Computed values

Sn impurity in tungsten mononitride (Pm3̄m) (rich limits set by the pure elements or spontaneous vacancies, ignoring other compounds) was studied in optB86b-vdW on r²SCAN geometries (remark: not checked against measurements; this route is in doubt), where its equilibrium activation energy of diffusion as an interstitial, from its most stable site (W-rich) equals 5.70 eV and its equilibrium activation energy of diffusion as an interstitial, from its most stable site (N-rich) equals 6.78 eV. Within r²SCAN, Ti impurity in hafnium carbide (Fm3̄m) (rich limits set by the pure elements or spontaneous vacancies, ignoring other compounds) (remark: not checked against measurements) is found to have an equilibrium activation energy of diffusion as an interstitial, from its most stable site (Hf-rich) of 9.16 eV and an equilibrium activation energy of diffusion as an interstitial, from its most stable site (C-rich) of 10.60 eV. Within r²SCAN, Be impurity in titanium monosilicide (Pnma) (rich limits set by the pure elements or spontaneous vacancies, ignoring other compounds) (remark: not checked against measurements) is found to have an equilibrium activation energy of diffusion as an interstitial, from its most stable site (Ti-rich) of 5.07 eV and an equilibrium activation energy of diffusion as an interstitial, from its most stable site (Si-rich) of 3.46 eV. Dissolved Os in NbSi2 (P6222) (rich limits set by the pure elements or spontaneous vacancies, ignoring other compounds) was studied in optB86b-vdW on r²SCAN geometries (remark: not checked against measurements), where its equilibrium activation energy of diffusion as an interstitial, from its most stable site (Nb-rich) equals 3.53 eV and its equilibrium activation energy of diffusion as an interstitial, from its most stable site (Si-rich) equals 5.13 eV. Within r²SCAN, dissolved Cd in TiSi2 (Fddd) (rich limits set by the pure elements or spontaneous vacancies, ignoring other compounds) (remark: not checked against measurements) is found to have an equilibrium activation energy of diffusion as an interstitial, from its most stable site (Ti-rich) of 3.79 eV and an equilibrium activation energy of diffusion as an interstitial, from its most stable site (Si-rich) of 2.99 eV. Within RPBE on r²SCAN geometries, Pd impurity in molybdenum mononitride (Pnma) (rich limits set by the pure elements or spontaneous vacancies, ignoring other compounds) (remark: not checked against measurements; the perfect host can distort, which makes this less sure; this route is in doubt) is found to have an equilibrium activation energy of diffusion as an interstitial, from its most stable site (Mo-rich) of 6.85 eV and an equilibrium activation energy of diffusion as an interstitial, from its most stable site (N-rich) of 7.29 eV. Within RPBE on r²SCAN geometries, dissolved Na in Ta4N5 (I4/m) (rich limits set by the pure elements or spontaneous vacancies, ignoring other compounds) (remark: not checked against measurements; this route is in doubt) is found to have an equilibrium activation energy of diffusion as an interstitial, from its most stable site (Ta-rich) of 5.22 eV and an equilibrium activation energy of diffusion as an interstitial, from its most stable site (N-rich) of 6.13 eV. Cd impurity in iridium monosilicide (Pnma) (rich limits set by the pure elements or spontaneous vacancies, ignoring other compounds) was studied in r²SCAN (remark: not checked against measurements), where its equilibrium activation energy of diffusion as an interstitial, from its most stable site (Ir-rich) equals 3.86 eV and its equilibrium activation energy of diffusion as an interstitial, from its most stable site (Si-rich) equals 4.86 eV.